Calculated properties

SnWO5 [Cc], [010] axis strained by -3%, remaining dimensions unchanged by GGA-PBEsol (remark: doubtful) -> electron effective mass m* 1.38 m_0
BaCaAsI [Pmm2], lattice parameters set to BaCaPI values by GGA-PBEsol -> electron effective mass m* 0.32 m_0
Y2Al3BN6 [Cm], at 6 GPa by GGA-PBE -> electron effective mass m* 1.30 m_0
MoSSe [P-6m2], (0001) biaxial strain, ε = +2.4% by GFN1-xTB (tight binding) (remark: doubtful: it relaxed to a cell whose proportions differ from the given one's by over 8%) -> electron effective mass m* 0.80 m_0
Y3Si6N11 [P4bm], +2% uniaxial strain along [001], other dimensions held by GGA-PBE -> electron effective mass m* 0.94 m_0
ZnHfO3 [Cm] by GGA-PBE -> electron effective mass m* 0.38 m_0
Lu4Ti3O12 [R-3], (0001) biaxial strain, ε = -3% by optB88-vdW (remark: doubtful) -> electron effective mass m* 1.87 m_0
ordered Ge0.75Si0.25O2 [C2/m], sheared by +0.75% between the [100] and [010] axes by GGA-PBEsol -> electron effective mass m* 0.29 m_0